Within r²SCAN+rVV10, a shorted capacitor of tetragonal (P4mm) PbTiO3 (001) between RuO2-ended SrRuO3(001) electrodes (17 cation planes thick, ending in PbO, cubic perovskite SrRuO3 strained to fit the film, abrupt single-domain model, with Ca in place of all the outermost cations at its top interface, polarized away from the top interface, planes counted from the interface that the polarization points away from) (remark: not checked against measurements) is found to have an out-of-plane polar cation–anion displacement in cation layer 7 of 0.28 angstrom, an out-of-plane polar cation–anion displacement in cation layer 8 of 0.23 angstrom, an out-of-plane polar cation–anion displacement in cation layer 9 of 0.28 angstrom, an out-of-plane polar cation–anion displacement in cation layer 10 of 0.23 angstrom, an out-of-plane polar cation–anion displacement in cation layer 11 of 0.28 angstrom and an out-of-plane polar cation–anion displacement in cation layer 12 of 0.23 angstrom.
Within DFT-HSE06, Os incorporated on the Zn sublattice in wurtzite zinc(II) oxide (space group P63mc, hexagonal) (lowest formation energy configuration for each q) (remark: not checked against measurements) is found to have a trace of the relaxation volume tensor for q = +3, E_F at the VBM of 18.0 Å3, a relaxation volume in charge state +3 with the Fermi level at the conduction band minimum of 25.7 Å3, a gradient of formation energy against tensile biaxial strain, (001) plane, charge +3, p-type limit (E_F at VBM) of -261 meV/%, a lowest slope of formation energy vs. tensile strain among defect orientations, uniaxial stress along [100], charge +3, Fermi level at the valence band maximum of -75 meV/% and a max. dE_f/dε over orientations (uniaxial stress ∥ [100], tensile ε > 0, q = +3, E_F = E_VBM) of -72 meV/%.
Within DFT-HSE06, an O vacancy paired with H in an interstitial position in alpha-quartz silicon dioxide (space group P3221, trigonal) (spin magnetic moments of 0 and 1 μB in charge states +3 and +2, respectively) (remark: one charge is never the lowest (negative U); the pair isn't bound at some charges; an unsure charge correction; such values missed their lab check) is found to have a lattice relaxation energy in charge state +3, starting from the relaxed structure of charge state +2 of 2.08 eV, a Huang–Rhys S of the final charge state +3 after a vertical transition at the geometry of charge state +2 of 64, a ħω_eff, charge state q = +3, along the +3/+2 configuration coordinate of 28 meV, a lattice relaxation energy in charge state +2, starting from the relaxed structure of charge state +3 of 2.38 eV, a Huang–Rhys S of the final charge state +2 after a vertical transition at the geometry of charge state +3 of 60 and a ħω_eff, charge state q = +2, along the +3/+2 configuration coordinate of 36 meV.
Within TASK, B on Si's site near the interface of pseudomorphic Si0.75Ge0.25 on Si(001) (site with 4 bonded Si neighbours, 2.0 Å into Si from interface 1) (remark: one site in one model; shallow levels aren't counted) is found to have a thermodynamically stable charge state for all Fermi levels in the Si0.75Ge0.25 gap of -1 e.